DFT results

compound; space group; system; method; remark; Fermi-contact hyperfine coupling a for silicon-29 [MHz]; anisotropic HF interaction constant b for ²⁹Si (defined by A∥ = a + 2b) [MHz]
alpha-quartz SiO2; P3221, #154; missing O atom complexed with a missing O atom (v_O–v_O), charge -1, spin 1/2, about C2 symmetry, nucleus: Si with 2 O at 1.68 Å and 2 Si at 2.53 Å, with the most spin; DD-PBE0 on HSE06 geometries; the isotropic part lacks core polarization; -648; -33.8
4H-SiC; P63mc; Fe on Si's site, 4H polytype, charge -1, spin 5/2, on the hexagonal site of Si, about C3v symmetry, nucleus: Si with 4 C at 1.84 to 1.90 Å, 3.08 Å from the atom with the most spin, mean of 6 alike; r²SCAN on HSE06 geometries; the isotropic part lacks core polarization; -4.37; -0.60
diamond cubic Si; -; F interstitial complexed with a substitutional Au dopant (F_i–Au_Si), charge +1, spin 1/2, about Cs symmetry, nucleus: Si with 4 Si at 2.34 to 2.37 Å, 5.6 Å from the atom with the most spin; r²SCAN on HSE06 geometries; the isotropic part lacks core polarization; -24.3; -0.68
beta-Si3N4; P63/m, #176; Cr incorporated on the Si sublattice (Cr_Si), charge 0, spin 1, about Cs symmetry, nucleus: Si with 4 N at 1.73 to 1.74 Å, 3.12 Å from the atom with the most spin, mean of 2 alike; DD-PBE0 on HSE06 geometries; the isotropic part lacks core polarization; -8.73; -1.01